{"compound": "triclinic K₂TlRuBr₆", "space_group": "P1̄", "method": "r2SCAN+rVV10", "electron effective mass [m₀]": 2.40}
{"compound": "triclinic CeTi₂O₅", "space_group": "P1̄", "method": "r2SCAN+U", "electron effective mass [m₀]": 4.30}
{"compound": "YAB (YAl₃(BO₃)₄)", "space_group": "R32", "method": "r²SCAN", "electron effective mass [m₀]": 4.00}
{"compound": "Rb2Y2Te3S", "space_group": "P3m1", "method": "r2SCAN+rVV10", "electron effective mass [m₀]": 0.55}
{"compound": "monoclinic Hf₂(PO₄)₂(SO₄)", "space_group": "Cc", "method": "r²SCAN", "electron effective mass [m₀]": 7.10}
{"compound": "cubic Sr₂HfTiO₆", "space_group": "Fm3̄m", "method": "r²SCAN", "electron effective mass [m₀]": 0.78}
{"compound": "monoclinic La₂OSe₂", "space_group": "P2₁/c", "method": "r²SCAN", "electron effective mass [m₀]": 2.50}
{"compound": "trigonal Mg₂GeI₆", "space_group": "P3̄1m", "method": "r2SCAN+rVV10", "electron effective mass [m₀]": 0.74}
{"compound": "tetragonal Ba₄CaTi₅O₁₅", "space_group": "P4/mmm", "method": "r²SCAN", "electron effective mass [m₀]": 0.75}
{"compound": "CsKMnBr4", "space_group": "P21/m", "method": "r2SCAN+U+rVV10", "electron effective mass [m₀]": 0.48}
{"compound": "monoclinic Sr₃Ga₂N₄", "space_group": "C2/c", "method": "r²SCAN", "electron effective mass [m₀]": 0.26}
{"compound": "Nd2Pd2O7", "space_group": "Fd-3m", "method": "r²SCAN", "electron effective mass [m₀]": 0.97}
{"compound": "RbZnO", "space_group": "Immm", "method": "r2SCAN+rVV10", "electron effective mass [m₀]": 1.30}
{"compound": "monoclinic K₄Mn₂O₇", "space_group": "C2/m", "method": "r2SCAN+U", "electron effective mass [m₀]": 8.60}
{"compound": "triclinic Na₂AgHgF₈", "space_group": "P1̄", "method": "r²SCAN", "electron effective mass [m₀]": 14.00}
{"compound": "monoclinic Li₄InTaO₆", "space_group": "C2", "method": "r²SCAN", "electron effective mass [m₀]": 1.00}
{"compound": "Nb2Ir2GaBi", "space_group": "I-42d", "method": "r²SCAN", "electron effective mass [m₀]": 0.33}
{"compound": "rhombohedral RbTl(BH₄)₂", "space_group": "R3̄m", "method": "r²SCAN", "electron effective mass [m₀]": 1.10}
{"compound": "tetragonal Ba₂RhH₅", "space_group": "I4mm", "method": "r²SCAN", "electron effective mass [m₀]": 0.99}
{"compound": "monoclinic MnPS₃", "space_group": "C2/m", "method": "r2SCAN+rVV10", "electron effective mass [m₀]": 1.20}
{"compound": "monoclinic Sr₂Cu₂NpS₅", "space_group": "C2/m", "method": "r²SCAN", "electron effective mass [m₀]": 8.00}
{"compound": "monoclinic C₇H₅FO₂", "space_group": "P2₁/c", "method": "r2SCAN+rVV10", "electron effective mass [m₀]": 3.80}
{"compound": "monoclinic Na₃In₂RhO₆", "space_group": "C2/m", "method": "r²SCAN", "electron effective mass [m₀]": 0.40}
{"compound": "rhombohedral Co₃TeO₆", "space_group": "R3", "method": "r2SCAN+U", "electron effective mass [m₀]": 0.42}